First-principles data

monoclinic (P21/c) HfO2 with Mg on 9.38% of the cation sites and compensating vacancies on 4.69% of the O sites (stress-free, one quasi-random Hf29Mg3O61 cell) was studied in r²SCAN+rVV10 (remark: not checked against measurements), where its K_VRH equals 201 GPa and its isotropic aggregate shear modulus, (GV + GR)/2 equals 93 GPa.

the (413) twin boundary in C11b WSi2 was studied in r2SCAN, where its shortest silicon-silicon distance equals 2.32 angstrom, its shortest silicon-tungsten distance equals 2.47 angstrom and its shortest tungsten-tungsten distance equals 3.00 angstrom.

w-AlN:Gd with Gd at 41.7% of cation sites (zero external stress, random alloy modelled by one Al28Gd20N48 SQS, no domain walls) was studied in LDA (remark: not checked against measurements), where its stiffness tensor element c11 equals 219 GPa, its stiffness tensor element c12 equals 122 GPa, its stiffness tensor element c13 equals 123 GPa, its stiffness tensor element c33 equals 204 GPa and its stiffness tensor element c44 equals 59 GPa.

Within HSE06-D3(BJ)//r²SCAN+rVV10 with a CCSD(T) cluster correction, the etch step (*Si)(*SiH)2SiH + HF(g) + H2O(g) → (*Si)(*SiH)2SiF + H2(g) + H2O(g) (HF replacing H, with H2O as the proton's relay) on Si(110), with one H on each top Si atom (1.25 nm² cell) (remark: r2SCAN+rVV10 missed its lab check on barriers) is found to have an Ea (from the adsorbed state) of 1.59 eV, a barrier height relative to the separated reactants of 1.01 eV and an E(TS) − E(adsorbed products) of 2.19 eV.